DFT results

formula  space group  functional  remark  result
Ag2Co3PtSc2  Fmmm  PET-OMat-S (machine-learned potential)  -  Voigt–Reuss–Hill shear modulus 59.06 GPa; modulus of elasticity (Hill average) 153.3 GPa; highest zone-center phonon frequency of the computed cell 270.1 cm^-1; VRH Poisson's ratio 0.297; speed of sound (longitudinal, polycrystalline) 4.700 km/s; polycrystalline transverse sound velocity 2.524 km/s
Al2Mg2S2Se3  P-3m1  PET-MAD-S 1.6+D3(BJ) (machine-learned potential)  -  Voigt–Reuss–Hill shear modulus 24.29 GPa; modulus of elasticity (Hill average) 61.43 GPa; C11 107.6 GPa; C12 35.59 GPa; C13 17.27 GPa; C33 59.12 GPa
ordered Mg0.2Hg0.8Se  I-4  MACE-MPA-0 (machine-learned potential)  -  Voigt–Reuss–Hill shear modulus 13.44 GPa; modulus of elasticity (Hill average) 36.18 GPa; C11 53.16 GPa; C12 29.31 GPa; C13 34.39 GPa; C33 48.76 GPa
In2SSe2  Imm2  PET-MAD-S 1.6+D3(BJ) (machine-learned potential)  -  Voigt–Reuss–Hill shear modulus 14.43 GPa; modulus of elasticity (Hill average) 36.82 GPa; VRH Poisson's ratio 0.276; speed of sound (longitudinal, polycrystalline) 3.059 km/s; polycrystalline transverse sound velocity 1.701 km/s; Debye characteristic temperature from elastic data 185.8 K
F4O2Rb2S  I4/mmm  PBEsol  -  Voigt–Reuss–Hill shear modulus 8.83 GPa; modulus of elasticity (Hill average) 23.12 GPa; VRH Poisson's ratio 0.310; speed of sound (longitudinal, polycrystalline) 3.046 km/s; polycrystalline transverse sound velocity 1.599 km/s
In4P3Sb  Pmm2  PBEsol  -  Voigt–Reuss–Hill shear modulus 28.01 GPa; modulus of elasticity (Hill average) 72.45 GPa; VRH Poisson's ratio 0.293; empirically predicted hardness HV 4.229 GPa; speed of sound (longitudinal, polycrystalline) 4.338 km/s; polycrystalline transverse sound velocity 2.346 km/s
Co2CuTa  P4/mmm  SevenNet-l3i5 (machine-learned potential)  -  Voigt–Reuss–Hill shear modulus 68.14 GPa; modulus of elasticity (Hill average) 185.0 GPa; C11 327.7 GPa; C12 102.5 GPa; C13 203.5 GPa; C33 293.7 GPa
CuPdTiY  F-43m  HSE06  doubtful: the cell is unstable against strain in DFT  Voigt–Reuss–Hill shear modulus 28.76 GPa; modulus of elasticity (Hill average) 77.65 GPa; C11 119.3 GPa; C12 69.97 GPa; C44 31.84 GPa; VRH Poisson's ratio 0.350
LaPd3Au2  P6/mmm  PET-OMat-S (machine-learned potential)  -  Voigt–Reuss–Hill shear modulus 45.46 GPa; modulus of elasticity (Hill average) 121.0 GPa; C11 178.4 GPa; C12 91.18 GPa; C13 76.07 GPa; C33 231.3 GPa
Al3AuSi2Zr3  P-62m  PET-OMat-S (machine-learned potential)  -  Voigt–Reuss–Hill shear modulus 27.65 GPa; modulus of elasticity (Hill average) 77.20 GPa; C11 146.5 GPa; C12 129.4 GPa; C13 93.84 GPa; C33 187.7 GPa
aluminum tantalate (AlTaO4)  P2/c  r2SCAN  -  Voigt–Reuss–Hill shear modulus 113.3 GPa; modulus of elasticity (Hill average) 292.6 GPa; VRH Poisson's ratio 0.291; speed of sound (longitudinal, polycrystalline) 7.167 km/s; polycrystalline transverse sound velocity 3.892 km/s
CHfSbZr  P-6m2  PET-OMat-S (machine-learned potential)  -  Voigt–Reuss–Hill shear modulus 67.54 GPa; modulus of elasticity (Hill average) 174.1 GPa; C11 207.6 GPa; C12 103.8 GPa; C13 97.96 GPa; C33 222.3 GPa
Se3SnTeZn3  Pm  PBEsol  -  Voigt–Reuss–Hill shear modulus 11.14 GPa; modulus of elasticity (Hill average) 30.81 GPa; VRH Poisson's ratio 0.382; speed of sound (longitudinal, polycrystalline) 3.265 km/s; polycrystalline transverse sound velocity 1.425 km/s
BGa3P4  Amm2  GFN1-xTB (tight binding)  -  Voigt–Reuss–Hill shear modulus 39.78 GPa; modulus of elasticity (Hill average) 102.9 GPa; VRH Poisson's ratio 0.293; empirically predicted hardness HV 6.007 GPa; speed of sound (longitudinal, polycrystalline) 6.159 km/s; polycrystalline transverse sound velocity 3.330 km/s
CuRu2Ti3  P4/mmm  PET-MAD-S 1.6 (machine-learned potential)  -  Voigt–Reuss–Hill shear modulus 68.16 GPa; modulus of elasticity (Hill average) 175.7 GPa; C11 249.5 GPa; C12 84.89 GPa; C13 96.96 GPa; C33 196.9 GPa
ordered Cd0.2Hg0.6Zn0.2Te  R3m  PBEsol  -  Voigt–Reuss–Hill shear modulus 15.07 GPa; modulus of elasticity (Hill average) 40.47 GPa; C11 66.21 GPa; C12 32.61 GPa; C13 28.82 GPa; C33 73.26 GPa
AgBr2Cl4Fr2Sc  I4/mmm  PET-MAD-S 1.6 (machine-learned potential)  -  Voigt–Reuss–Hill shear modulus 12.26 GPa; modulus of elasticity (Hill average) 31.76 GPa; C11 43.28 GPa; C12 12.41 GPa; C13 18.35 GPa; C33 50.15 GPa
Cu4InLa3O8  R-3m  PET-OMAD-S (machine-learned potential)  -  Voigt–Reuss–Hill shear modulus 27.09 GPa; modulus of elasticity (Hill average) 76.43 GPa; C11 167.2 GPa; C12 128.7 GPa; C13 113.9 GPa; C33 247.8 GPa
AgAu2Cu5  Cmmm  EAM (force field)  -  Voigt–Reuss–Hill shear modulus 23.03 GPa; modulus of elasticity (Hill average) 64.94 GPa; highest zone-center phonon frequency of the computed cell 217.1 cm^-1; ΔH_mix relative to Au3Cu5 (Cmmm) and Ag3Cu5 (Cmmm) -2.119 meV per atom; VRH Poisson's ratio 0.410; speed of sound (longitudinal, polycrystalline) 3.522 km/s
Mg2Hg3Te5  I-4m2  PBEsol  -  Voigt–Reuss–Hill shear modulus 12.81 GPa; modulus of elasticity (Hill average) 34.65 GPa; C11 61.94 GPa; C12 23.36 GPa; C13 33.75 GPa
Al7AsN2P4  R3m  PBEsol  -  Voigt–Reuss–Hill shear modulus 41.72 GPa; modulus of elasticity (Hill average) 109.3 GPa; C11 145.3 GPa; C12 70.26 GPa; C13 56.63 GPa; C33 213.8 GPa
AuHfNbTi  P4mm  SevenNet-l3i5 (machine-learned potential)  doubtful: it relaxed to a cell whose proportions differ from the given one's by over 8%  Voigt–Reuss–Hill shear modulus 24.09 GPa; modulus of elasticity (Hill average) 68.35 GPa; C11 167.6 GPa; C12 123.7 GPa; C13 134.0 GPa; C33 142.9 GPa
Al7Mo  P2/m  PET-OMAD-S (machine-learned potential)  -  Voigt–Reuss–Hill shear modulus 48.06 GPa; modulus of elasticity (Hill average) 125.0 GPa; VRH Poisson's ratio 0.300; speed of sound (longitudinal, polycrystalline) 6.669 km/s; polycrystalline transverse sound velocity 3.562 km/s; Debye characteristic temperature from elastic data 474.0 K
Al4Ga3La  P4/mmm  PET-OMat-S (machine-learned potential)  -  Voigt–Reuss–Hill shear modulus 24.78 GPa; modulus of elasticity (Hill average) 66.26 GPa; C11 89.47 GPa; C12 47.88 GPa; C13 59.14 GPa; C33 106.2 GPa
NaAuTe  P63mc  PET-MAD-S 1.6 (machine-learned potential)  doubtful  Voigt–Reuss–Hill shear modulus 11.41 GPa; modulus of elasticity (Hill average) 30.86 GPa; C11 93.38 GPa; C12 62.07 GPa; C13 11.28 GPa; C33 31.19 GPa
ordered NaAgSe0.5Te0.5  P-6m2  PET-OMAD-S (machine-learned potential)  -  Voigt–Reuss–Hill shear modulus 13.64 GPa; modulus of elasticity (Hill average) 36.11 GPa; C11 94.74 GPa; C12 57.58 GPa; C13 20.08 GPa; C33 22.99 GPa
As2Mg  I4_122  PET-OMAD-S (machine-learned potential)  -  Voigt–Reuss–Hill shear modulus 14.56 GPa; modulus of elasticity (Hill average) 38.68 GPa; C11 41.75 GPa; C12 33.37 GPa; C13 30.81 GPa; C33 71.81 GPa
AlN6Sc2Y3  P3m1  PBEsol  -  Voigt–Reuss–Hill shear modulus 121.1 GPa; modulus of elasticity (Hill average) 299.8 GPa; C11 346.6 GPa; C12 123.0 GPa; C13 96.21 GPa; C33 390.6 GPa
AlGaIn4N6  P3m1  PBEsol  -  Voigt–Reuss–Hill shear modulus 64.04 GPa; modulus of elasticity (Hill average) 168.2 GPa; C11 235.1 GPa; C12 106.4 GPa; C13 95.30 GPa
Nb4ZnAlC2  P-6m2  SevenNet-0 (machine-learned potential)  -  Voigt–Reuss–Hill shear modulus 48.89 GPa; modulus of elasticity (Hill average) 131.8 GPa; C11 204.6 GPa; C12 110.3 GPa; C13 116.1 GPa; C33 210.6 GPa
AlO6Sr2V  Fm-3m  PET-MAD-S 1.6 (machine-learned potential)  -  Voigt–Reuss–Hill shear modulus 126.7 GPa; modulus of elasticity (Hill average) 309.2 GPa; VRH Poisson's ratio 0.220; speed of sound (longitudinal, polycrystalline) 8.159 km/s; polycrystalline transverse sound velocity 4.887 km/s; Debye characteristic temperature from elastic data 725.3 K
Be2SnZn2S5  Imm2  PET-OMat-S+D3(BJ) (machine-learned potential)  doubtful: the cell is unstable against strain in DFT  Voigt–Reuss–Hill shear modulus 28.78 GPa; modulus of elasticity (Hill average) 74.13 GPa; VRH Poisson's ratio 0.288; speed of sound (longitudinal, polycrystalline) 5.021 km/s; polycrystalline transverse sound velocity 2.740 km/s; Debye characteristic temperature from elastic data 343.8 K